Computed values

When the Mo₃Al(010) surface in Immm, No. 71 (8.8-Å-thick slab) is calculated with DFT-LDA, the density of states within about 0.2 eV of the Fermi level is 0.904 states/eV per atom.